First-principles data

compound & space group & functional & result \\
\hline
MgNb$_{4}$O$_{10}$ & P1 & DFT-r2SCAN & mean Bader atomic volume of magnesium 4.6 Å³; mean Bader atomic volume of niobium 9.7 Å³; mean Bader atomic volume of oxygen 13.4 Å³ \\
Rb$_{2}$VF$_{6}$ & Immm & r2SCAN+U & conduction-band effective mass along a 22 m_0; electron effective mass along b 35 m_0 \\
RbAg2ICl6 & P1 & r2SCAN+rVV10 & I quadrupolar coupling constant C$_{Q}$ (absolute value) 2800 MHz; highest I NQR frequency 840 MHz \\
ordered Sr$_{0.5}$Ca$_{0.5}$SnO$_{3}$ & Pmc2$_{1}$ & DFT-r2SCAN & effective electron mass in the c direction 0.37 m_0; conduction-band effective mass along a 0.41 m_0; electron effective mass along b 0.44 m_0 \\
Ca$_{2}$ZnIn$_{3}$ & Pmm2 & DFT-r2SCAN & C$_{11}$ 46.6 GPa; C$_{12}$ 24.7 GPa; C$_{13}$ 25.6 GPa; C$_{22}$ 110 GPa; C$_{23}$ 30.9 GPa; C$_{33}$ 108 GPa \\
HfNb$_{3}$Zn$_{8}$ & P3m1 & DFT-r2SCAN & V/N 15.1 Å3/atom \\
Sc$_{3}$Pd$_{12}$Sn & P4/mmm & DFT-r2SCAN & imaginary part of the dielectric constant due to interband transitions at 0.5 eV 47; imaginary part of the dielectric constant due to interband transitions at 0.75 eV 33; imaginary part of the dielectric constant due to interband transitions at 1 eV 16; imaginary part of the dielectric constant due to interband transitions at 1.25 eV 19; imaginary part of the dielectric constant due to interband transitions at 1.5 eV 25; imaginary part of the dielectric constant due to interband transitions at 2 eV 25 \\
Ca$_{2}$NiPd$_{3}$ & R$\bar{3}$m & DFT-r2SCAN & computed band gap 0.00 eV \\
Ba$_{4}$Se$_{3}$Br & I4/mmm & r2SCAN+rVV10 & imaginary part of the dielectric constant due to interband transitions at 0.5 eV 2.6; imaginary part of the dielectric constant due to interband transitions at 0.75 eV 0.62; imaginary part of the dielectric constant due to interband transitions at 1 eV 0.24; imaginary part of the dielectric constant due to interband transitions at 1.25 eV 0.09; imaginary part of the dielectric constant due to interband transitions at 1.5 eV 0.08; imaginary part of the dielectric constant due to interband transitions at 2 eV 0.02 \\
Ba$_{2}$GaBiSb & Pmmn & r2SCAN+rVV10 & C$_{11}$ 49.6 GPa; C$_{12}$ 25.1 GPa; C$_{13}$ 14.7 GPa; C$_{22}$ 43.0 GPa; C$_{23}$ 21.9 GPa; C$_{33}$ 52.4 GPa \\
arsenic dioxide & P2$_{1}$/m & r2SCAN+rVV10 & mean Bader atomic volume of arsenic 11.2 Å³; mean Bader atomic volume of oxygen 15.1 Å³ \\
PrUO$_{4}$ & R$\bar{3}$m & r2SCAN+U shifted to the HSE06 gap & ordinary refractive index at 589 nm 2.24; n$_{c}$(589 nm) 2.26 \\
Ca6GaAl2 & Immm & DFT-r2SCAN & net spin moment 0.10 μB/atom \\
Sn$_{3}$S$_{4}$ & R$\bar{3}$m & r2SCAN+rVV10 & computed band gap 0.00 eV \\
V$_{3}$Cr$_{2}$Ga & P4/mmm & DFT-r2SCAN & V/N 13.3 Å3/atom \\
ordered Ba$_{0.5}$Ca$_{0.5}$PdZn & P$\bar{3}$m1 & DFT-r2SCAN & Re(ε) at 633 nm -7.7; imaginary relative permittivity (2nk) at 633 nm 15 \\
Li2AgBi & F-43m & DFT-r2SCAN & Re(ε) at 633 nm 7.8; imaginary relative permittivity (2nk) at 633 nm 12 \\
AgInBi2 & P4/mmm & r2SCAN+rVV10 & V/N 26.5 Å3/atom \\
Ti$_{3}$SnO$_{8}$ & P2 & DFT-r2SCAN & bulk/shear modulus ratio 2.36; longitudinal wave velocity 8.19 km s⁻¹; transverse acoustic velocity 4.26 km s⁻¹; average speed of sound 4.77 km s⁻¹; Debye temperature T$_{D}$ 646 K; glass limit of κ$_{lat}$ 1.9 W m⁻¹ K⁻¹ \\
Sr2PdAgN & P4/mmm & DFT-r2SCAN & density of states at the Fermi energy 0.35 per eV per atom \\
Tl3NpF8 & Pm-3m & DFT-r2SCAN & V/N 18.9 Å3/atom \\
Sr$_{2}$CuRh$_{3}$O$_{8}$ & Cm & r2SCAN shifted to the HSE06 gap & computed absorption onset relative to the band gap 0.09 eV; photon energy at which the direct absorption coefficient reaches 10 μm⁻¹ 1.07 eV; direct contribution to the absorption coefficient at 589 nm 9.3 per μm; η$_{max}$ of an ideal 0.5 μm thick solar cell (direct transitions only) 28.2 % \\
BaAu$_{10}$Bi & Pmmm & DFT-r2SCAN & Bi quadrupolar coupling constant C$_{Q}$ (absolute value) 264 MHz; highest Bi NQR frequency 43.9 MHz \\
LaIn2GaBr6 & R3 & r2SCAN+rVV10 shifted to the HSE06 gap & photon energy at which the direct absorption coefficient reaches 1 μm⁻¹ 3.82 eV; computed absorption onset relative to the band gap 0.25 eV; photon energy at which the direct absorption coefficient reaches 10 μm⁻¹ 4.01 eV; direct contribution to the absorption coefficient at 589 nm 0.00 per μm; η$_{max}$ of an ideal 0.5 μm thick solar cell (direct transitions only) 0.4 % \\
Sc$_{4}$SnBiN$_{2}$ & P$\bar{6}$m2 & DFT-r2SCAN & CIELAB lightness 78; CIELAB a* -1; b* value 7; C* 7 \\
V$_{6}$NiRh & Pm$\bar{3}$ & DFT-r2SCAN & formation energy per atom -0.26 eV per atom \\
Hf$_{2}$IrGa$_{3}$ & Cm & DFT-r2SCAN & Hf 5d partial density of states at the Fermi level per eV per Hf atom 0.73; Ir 5d partial density of states at the Fermi level per eV per Ir atom 0.50; Ga 4s partial density of states at the Fermi level per eV per Ga atom 0.027; Ga 4p partial density of states at the Fermi level per eV per Ga atom 0.17 \\
InTiS$_{2}$ & R$\bar{3}$m & DFT-r2SCAN & absorption cross section per particle volume (C$_{abs}$/V) for a small sphere immersed in water, 400 to 700 nm 33 μm²/μm³; absorption cross section per particle volume (C$_{abs}$/V) for a small sphere immersed in water, 700 to 1350 nm 4.9 μm²/μm³ \\
Mg$_{2}$PtGa$_{8}$ & P4/mmm & DFT-r2SCAN & imaginary part of the dielectric constant due to interband transitions at 0.5 eV 185; imaginary part of the dielectric constant due to interband transitions at 0.75 eV 97; imaginary part of the dielectric constant due to interband transitions at 1 eV 61; imaginary part of the dielectric constant due to interband transitions at 1.25 eV 46; imaginary part of the dielectric constant due to interband transitions at 1.5 eV 40; imaginary part of the dielectric constant due to interband transitions at 2 eV 30 \\
Hf2ZrMo & P4/mmm & DFT-r2SCAN & CIELAB lightness 76; CIELAB a* 3; b* value 6; C* 7 \\
ScMg$_{3}$Ag & C2/m & DFT-r2SCAN & CIELAB lightness 82; CIELAB a* 0.00; b* value 1; C* 1 \\
KSc$_{5}$S$_{8}$ & C2/m & r2SCAN+SOC & spin-orbit split-off energy 0.087 eV; spin splitting of the valence band 0.00 meV; k-linear spin-splitting coefficient of the valence band 0.00 eV Å; SOC-induced conduction-band spin splitting 0.00 meV; spin-splitting parameter α of the conduction band 0.00 eV Å \\